{"formula": "tetragonal Sc2CrInC", "sg": "P4/mmm, #123", "xc": "DFT (r2SCAN)", "plasma frequency [eV]": 3.23, "Fermi velocity v_F (rms) [×10⁵ m/s]": 4.14, "bulk resistivity × electron mean free path [×10⁻¹⁶ Ω m²]": 20.6, "lowest free-carrier plasma energy [eV]": 2.94, "maximum plasma frequency [eV]": 3.36, "ρλ product along the best axis [×10⁻¹⁶ Ω m²]": 19.7}
{"formula": "monoclinic MnAlW2O8", "sg": "Pc, #7", "xc": "r2SCAN+U", "formation energy relative to the convex hull [meV per atom]": 66, "ρ_calc [g cm⁻³]": 7.47}
{"formula": "Pt5Al", "sg": "Cmmm", "xc": "DFT (r2SCAN)", "ρλ product along the least favorable axis [×10⁻¹⁶ Ω m²]": 13.5}
{"formula": "monoclinic Mg3AuBi", "sg": "P21/m, #11", "xc": "DFT (r2SCAN)", "unscreened Drude plasma energy [eV]": 4.29, "minimum principal-axis bare plasma energy ħω_p,min [eV]": 3.58, "lowest plasmon energy [eV]": 11.17, "solar absorptivity of the opaque material [%]": 40, "visible transmittance T_vis at a film thickness of 10 nm [%]": 18, "width of the hyperbolic region [eV]": 0.00}
{"formula": "hexagonal Y4As3Te", "sg": "P63/mmc, #194", "xc": "r2SCAN+rVV10", "reflectivity (450 nm) [%]": 36, "reflectivity (550 nm) [%]": 32, "reflectivity (633 nm) [%]": 30, "reflectivity (650 nm) [%]": 30}
{"formula": "monoclinic CaV2O6", "sg": "C2/m, #12", "xc": "DFT (r2SCAN)", "single-crystal elastic constant C44 [GPa]": 61.3, "single-crystal elastic constant C55 [GPa]": 43.7, "single-crystal elastic constant C66 [GPa]": 52.2, "single-crystal elastic constant C15 [GPa]": -11.4, "single-crystal elastic constant C25 [GPa]": -18.5, "single-crystal elastic constant C35 [GPa]": -42.5}
{"formula": "tetragonal Ag2Sn", "sg": "I4/mmm, #139", "xc": "DFT (r2SCAN)", "density of states at the Fermi level [per eV per atom]": 0.31}
{"formula": "triclinic C10H18CaO5", "sg": "P-1, #2", "xc": "r2SCAN+rVV10", "atomic volume [Å³ per atom]": 8.5}
{"formula": "orthorhombic Y2CrN3", "sg": "Immm, #71", "xc": "DFT (r2SCAN)", "closest Cr–N contact distance [Å]": 1.83, "closest Y–N contact distance [Å]": 2.31}
{"formula": "orthorhombic Y5Co2Te2", "sg": "Cmcm, #63", "xc": "r2SCAN+rVV10", "magnetization [T]": 0.011, "spin polarisation P(E_F) [%]": -4}
{"formula": "monoclinic Y2Ni2Ga", "sg": "C2/c, #15", "xc": "DFT (r2SCAN)", "L*": 79, "a* (CIELAB colour)": 2, "CIE 1976 b* coordinate": 1, "chroma C*": 3}
{"formula": "orthorhombic ScVCo2Sb2", "sg": "Pmn21, #31", "xc": "hybrid DFT (HSE06)", "calculated lowest direct bandgap [eV]": 1.24, "bandgap calculated with spin–orbit coupling (SOC) [eV]": 1.14, "calculated minimum vertical band gap in the presence of SOC [eV]": 1.24}
{"formula": "tetragonal Li3TaO4", "sg": "I4/mmm, #139", "xc": "DFT (r2SCAN)", "linear pressure coefficient of E_g [meV/GPa]": -8.9, "calculated V(dE_g/dV) [eV]": 0.85, "calculated volume deformation potential of the minimum direct band gap [eV]": -0.02, "modulus of hydrostatic compression [GPa]": 95.2}
{"formula": "trigonal SrFeTeO6", "sg": "P-31c, #163", "xc": "r2SCAN+U", "number of 3d electrons per iron atom in filled states": 5.6, "centre of gravity of the occupied Fe 3d states with respect to the top of the valence band [eV]": -5.89, "number of 5s electrons per tellurium atom in filled states": 0.7, "centre of gravity of the occupied Te 5s states with respect to the top of the valence band [eV]": -9.60, "number of 5p electrons per tellurium atom in filled states": 1.2, "centre of gravity of the occupied Te 5p states with respect to the top of the valence band [eV]": -5.57}
{"formula": "monoclinic Ni3GeSe5", "sg": "P2/m, #10", "xc": "hybrid DFT (HSE06)", "calculated lowest direct bandgap [eV]": 0.39}
{"formula": "tetragonal HfZr2Pd9", "sg": "P4/mmm, #123", "xc": "DFT (r2SCAN)", "volume-normalized absorption cross section of a small nanosphere in water (400–700 nm) [μm²/μm³]": 6.5, "volume-normalized absorption cross section of a small nanosphere in water (700–1350 nm) [μm²/μm³]": 1.7}